Calculated properties

- VN [#186]: r2SCAN (remark: doubtful: it includes the strain energy of another functional's geometry) energy per atom referenced to the WC-type structure 393.1 meV atom⁻¹
- WP [F-43m]: PET-OMat-S (machine-learned potential) energy per atom referenced to the WC-type structure 978.4 meV atom⁻¹
- NbN [#186]: PET-OMat-S (machine-learned potential) energy per atom referenced to the WC-type structure 429.2 meV atom⁻¹
- WN [#194]: revPBE (remark: doubtful: it includes the strain energy of another functional's geometry) energy per atom referenced to the WC-type structure -96.86 meV atom⁻¹